Calculated properties

compound, system, method, remark, result
amorphous In-Zn-O with In:Zn = 2:1, "In atom (bonded to 5 O; 3.92 Å from the defect) at an O vacancy (charge +2; the missing O was bonded to 3 In; nearest metals In at 2.0 Å, In at 2.0 Å, In at 2.2 Å, In at 3.4 Å and In at 3.4 Å)", r2SCAN, "such values missed their lab check, which had only other elements; a learned potential made the glass", ¹¹⁵In C_Q 209 MHz; EFG tensor asymmetry 0.83
amorphous In-Ga-Zn oxide (In:Ga:Zn = 3:2:1), "In atom (bonded to 5 O; 3.59 Å from the defect) at interstitial H (charge +1; as a hydroxyl; nearest metals Ga at 2.4 Å, In at 2.5 Å, In at 2.8 Å, In at 2.9 Å and In at 3.0 Å)", r2SCAN, "such values missed their lab check, which had only other elements; a learned potential made the glass", ¹¹⁵In C_Q 246 MHz; EFG tensor asymmetry 0.55
amorphous In-Ga-O with In:Ga = 2:1, "In atom (bonded to 5 O; 3.43 Å from the defect) at two interstitial H from a split H2 (charge 0; as one H on metal and a hydroxyl; the metals nearest to either H are In at 1.8 Å, Ga at 2.6 Å, In at 2.7 Å, In at 2.7 Å and In at 2.8 Å)", LAK on r2SCAN geometries, "such values missed their lab check, which had only other elements; a learned potential made the glass", ¹¹⁵In C_Q -302 MHz
amorphous In-Zn-O with In:Zn = 5:1, "In atom (bonded to 6 O at 2.17 to 2.23 Å), undefected host, quenched structure no. 3", r2SCAN, "such values missed their lab check, which had only other elements; a learned potential made the glass", ¹¹⁵In C_Q 88 MHz; EFG tensor asymmetry 0.70